Computed values

## V_O near the SiO2/4H-SiC(11-20) interface, layer: amorphous SiO2, distance from interface 1: 3.1 Å, bonded atoms: 2 Si
hybrid DFT (HSE06) results
remark: one site in one model
net spin magnetic moment in charge state 0: 0.00 Bohr magnetons
shortest Si···Si separation across the vacancy, charge state 0: 2.39 Å

## single potassium adatom on suspended monolayer PtSe2 (1T polytype) without defects, at the saddle point for penetration through the sheet
r2SCAN+rVV10 results
total spin moment of the cell: 1 Bohr magnetons

## an O vacancy with added H near the interface of amorphous SiO2 on amorphous InGaZnO4 (model 2), 3.2 Å into the amorphous InGaZnO4 from interface 1
hybrid DFT (HSE06) results
remark: one site in one model; the passivant doesn't stay bonded at the defect
net spin magnetic moment in charge state +3: 0.00 Bohr magnetons
shortest bond length of the H atom, to O, charge state +3: 0.974 Å
net atomic charge on the H atom from IAO population analysis, charge state +3: 0.41 e

## Zn on Ga's site in free-standing monolayer GaSe
hybrid DFT (HSE06) results
remark: such sites, shapes and spins missed their lab check
net spin polarization N_↑ − N_↓ in the +1 charge state: 0.0 Bohr magnetons
nearest-neighbour Zn–Se distance in charge state +1: 2.37 Å
Bader net charge on zinc in charge state +1: 0.79 e
net spin polarization N_↑ − N_↓ in the 0 charge state: 1 Bohr magnetons
nearest-neighbour Zn–Se distance in charge state 0: 2.43 Å
Bader net charge on zinc in charge state 0: 0.65 e